DFT results

SiAs₄S₈ (F4̄3m, No. 216) / r2SCAN+rVV10, without spin-orbit coupling, over all directions / electron band mass 0.36 m₀
Hf₃SiO₈ (P4̄3m, No. 215) / r2SCAN0 / formation energy per atom -3.6 eV/atom
TiSnO4 (P-421m) / the RPA on the bulk modulus (on r2SCAN's orbitals) / B_0 (RPA) 217 GPa
Hf2Co17 (R-3m) / r2SCAN / volume per atom 12 Å3/atom
BaSb₂O₆ (P3̄1m, No. 162) / HSE06 / calculated smallest valence-to-conduction band separation at the same k-point 4.94 eV
Hg₂BeTe₃ (Cmc2₁, No. 36), (310) face / r2SCAN / specific surface energy 0.2 J/m2
Ag₃SbO₄ (P3̄m1, No. 164) / r2SCAN / volume per atom 16 Å3/atom
Pt₁₁In₅ (P2/m, No. 10), (210) face / r2SCAN / specific surface energy 1.4 J/m2
LiCrGe₂O₆ (C2/c, No. 15) / r2SCAN+U / density 4.47 g/cm^3 / energy relative to the most stable decomposition products 43 meV per atom
Ti₁₅VO₂₄ (P1, No. 1) / r2SCAN+U / calculated bandgap 0.9 eV
Ca₂AlVO₅ (Ima2, No. 46) / r2SCAN / formation energy per atom -3.1 eV/atom
BiIrO₄ (P2₁/c, No. 14) / r2SCAN / volume per atom 13 Å3/atom
CaZr(BO₃)₂ (R3̄, No. 148) / r2SCAN / bulk modulus 123 GPa
Cs₂WSe₄ (Pnma, No. 62) / HSE06 / calculated bandgap 2.3 eV
Heusler-type Mn₃Si, (331) face / r2SCAN (remark: perhaps lowered by a distortion) / specific surface energy 1.8 J/m2
SrMg₄Au (Pmma, No. 51) / r2SCAN / volume per atom 25 Å3/atom